Calculated properties

At the r²SCAN on HSE06 geometries level, Rh on Ga's site in wurtzite GaN in P63mc (charge 0, spin 1, about C3v symmetry, nucleus: Ga with 4 N at 1.92 to 1.95 Å, 3.22 Å from the atom with the most spin, mean of 6 alike) (remark: the isotropic part lacks core polarization; in a test radical the isotropic part was over 25% off the all-electron value) shows an A_iso(⁶⁹Ga) of 3.61 MHz and a Ga-69 dipolar hyperfine constant A_dip (A∥ = A_iso + 2A_dip) of -1.17 MHz. At the HSE06 hybrid DFT level, O on As's site next to Si on Ga's site in zinc-blende GaAs in F-43m (charge -1, spin 1/2, about Cs symmetry, nucleus: Ga with 3 As at 2.53 to 2.69 Å and 1 Ga at 2.84 Å, with the most spin, mean of 2 alike) (remark: this charge is never the stable one; the isotropic part lacks core polarization) shows an A_iso(⁶⁹Ga) of 2601 MHz and a Ga-69 dipolar hyperfine constant A_dip (A∥ = A_iso + 2A_dip) of 17.1 MHz. At the HSE06 hybrid DFT level, Sn on P's site in zinc-blende GaP in F-43m (charge +1, spin 1, about C3v symmetry, nucleus: Ga with 3 P at 2.32 to 2.34 Å and 1 Sn at 2.64 Å, 2.64 Å from the atom with the most spin, mean of 3 alike) (remark: the ground state is unsure; the isotropic part lacks core polarization) shows an A_iso(⁶⁹Ga) of -1.63 MHz and a Ga-69 dipolar hyperfine constant A_dip (A∥ = A_iso + 2A_dip) of 23.6 MHz. At the HSE06 hybrid DFT level, the Zn-Li pair (Zn(Ga)–Li(i)) in beta-Ga2O3 in C2/m, no. 12 (charge +2, spin 1, on the Ga site with 4 O at a mean 1.84 Å, about Cs symmetry, nucleus: Ga with 4 O at 1.83 to 1.86 Å, 3.25 Å from the atom with the most spin) (remark: the isotropic part lacks core polarization) shows an A_iso(⁶⁹Ga) of -22.6 MHz and a Ga-69 dipolar hyperfine constant A_dip (A∥ = A_iso + 2A_dip) of 0.44 MHz.